[GGA-PBE] hexagonal Fe₆GaSn (No. 187), at p = 7.5 GPa: ΔV/V0 = -4.285 %
[GGA-PBE] Ga5As3Sb2 (R3m), at 4 GPa: ΔV/V0 = -6.338 %
[GGA-PBE] hexagonal LaHf₃Bi₅ (No. 189), at p = 3 GPa: ΔV/V0 = -7.008 %
[GGA-PBEsol] layered perovskite Sr₂MoO₄ (No. 139), at p = 4 GPa: ΔV/V0 = -2.502 %
[GGA-PBE] tetragonal La₂ZnTi₃O₁₀ (No. 119), at p = 4 GPa: ΔV/V0 = -2.903 %
[DFT-LDA] rhombohedral Hf₂RuNiSi₂ (No. 166), at p = 3 GPa: ΔV/V0 = -1.820 %
[PBE+D3(BJ)] tetragonal CdSnO₂ (No. 99), at p = 1 GPa: ΔV/V0 = -3.068 %
[r2SCAN meta-GGA] La2SnN2S2 (P-6m2), at 3 GPa: ΔV/V0 = -3.036 %
[DFT-LDA] tetragonal Sr₂HfSnO₆ (No. 123), at p = 9 GPa: ΔV/V0 = -4.379 %
[GGA-PBEsol] hexagonal La₂MoN₂O₂ (No. 187), at p = 5 GPa: ΔV/V0 = -2.863 %
[GGA-PBEsol] tetragonal Ni₂InBi (No. 99), at p = 8 GPa: ΔV/V0 = -6.346 %
[r2SCAN meta-GGA] Ru9Pt (P-6m2), at 3 GPa: ΔV/V0 = -0.895 %
[GGA-PBE] tetragonal BiNbO₄ (No. 119), at p = 10 GPa: ΔV/V0 = -6.032 %
[GGA-PBEsol] rhombohedral Si₂C₃ (No. 160), at p = 12 GPa: ΔV/V0 = -5.253 %
[r2SCAN meta-GGA] GeSb2Te4 (I-4m2), at 2 GPa: ΔV/V0 = -3.994 %
[GGA-PBEsol] rhombohedral TiCrN₂ (No. 166), at p = 1.5 GPa: ΔV/V0 = -0.505 %
[GGA-PBEsol] trigonal GaAlNP (No. 156), at p = 1.5 GPa: ΔV/V0 = -1.321 %
[rev-vdW-DF2] trigonal AsAl₃B₂N₆ (No. 156), at p = 3 GPa: ΔV/V0 = -1.838 %
[GGA-PBEsol] tetragonal NaAgB₂Se₄ (No. 97), at p = 4 GPa: ΔV/V0 = -6.654 %
[GGA-PBEsol] rhombohedral Zn₃InGaO₆ (No. 160), at p = 6 GPa: ΔV/V0 = -3.411 %
[GGA-PBE] tetragonal LaBiGa₂O₆ (No. 123), at p = 5 GPa: ΔV/V0 = -2.683 %
[GGA-PBEsol] trigonal MgZn₂O₃ (No. 156), at p = 4 GPa: ΔV/V0 = -2.709 %
[GGA-PBEsol] Ta2O5 (I4/mmm), at 5 GPa: ΔV/V0 = -3.170 %
[GGA-PBEsol] hexagonal AgBSi (No. 194), at p = 5 GPa: ΔV/V0 = -4.042 %